Simulation summary

Crystal; Space group; Method; Remark; Volume [Å3/atom]
Zr3TiNi8; Immm; EAM (force field); doubtful: it relaxed to a cell whose proportions differ from the given one's by over 8%; 13.5